DFT results

- NpO8Pa2Pb (I-4m2, no. 119): r2SCAN electron effective mass mn* (density of states) 2.6 m0, 300 K effective density of conduction-band states NC 1.1e+20 cm⁻³, energy offset of the next same-spin conduction band 0.11 eV, ΔE from CBM to opposite-spin CBM 0.48 eV, effective hole mass 1.5 m0, hole density-of-states effective mass 2.3 m0